Formula  Space group  Theory  Result
Na2AgMnF8  Cmmm  HSE06 hybrid DFT  calculated E_g 2.9 eV
Dy2MgSi2  P4/mbm  r2SCAN meta-GGA  N_5d(E_F) of Dy in states/(eV·Dy atom) 0.49; N_3p(E_F) of Si in states/(eV·Si atom) 0.15
Y3Rh9Si2Bi3  P-62m  r2SCAN meta-GGA  closest Rh–Si contact distance 2.42 Å; closest Rh–Bi contact distance 2.77 Å; closest Y–Rh contact distance 2.91 Å
Ni3TiSn2(PO4)6  R3  r²SCAN+U  basal-plane hole effective mass 13 m0; m*_h,∥c 11 m0
LuPdAs  P-62m  r2SCAN meta-GGA  main component V_zz of the EFG tensor at Lu 4.61 ×10²¹ V/m²; electric field gradient asymmetry η at the lutetium nucleus 0.77; unsigned quadrupole coupling constant (QCC) of Lu 389 MHz; highest NQR transition frequency for Lu 78.1 MHz
YCuAu4Zn2  R-3m  r2SCAN meta-GGA  C_abs/V of a small sphere in water (400–700 nm) 24 μm²/μm³; C_abs/V of a small sphere in water (700–1350 nm) 3.0 μm²/μm³
Ga2Al5  R-3m  r2SCAN meta-GGA  nearest-neighbour Al–Al distance 2.73 Å; closest Ga–Al contact distance 2.78 Å
Sc2Mn3Ni  C2/m  r2SCAN meta-GGA  E_f -0.2 eV/atom
LaAuOSe  P4bm  r²SCAN shifted to the HSE06 gap  calculated absorption edge offset above E_g 0.06 eV; direct absorption edge (α = 10 μm⁻¹) 2.73 eV; direct optical absorption coefficient α at λ = 589 nm 1.0 per μm; ideal PCE at 0.5 μm absorber thickness (direct transitions only) 19.7 %
AlNbO4  C2/m  r2SCAN meta-GGA  energy above the hull (EAH) 14 meV per atom; atomisation energy per atom 6.64 eV/atom; calculated density 4.33 g/cc
ScMgPdPt  F-43m  r2SCAN meta-GGA  E_f -1.0 eV/atom
Ba2Pt6SnSb  C2/m  r2SCAN meta-GGA  main component V_zz of the EFG tensor at Ba 2.75 ×10²¹ V/m²; electric field gradient asymmetry η at the barium nucleus 0.57; unsigned quadrupole coupling constant (QCC) of Ba 15.7 MHz; highest NQR transition frequency for Ba 8.24 MHz; main component V_zz of the EFG tensor at Sn -16.5 ×10²¹ V/m²; electric field gradient asymmetry η at the tin nucleus 0.22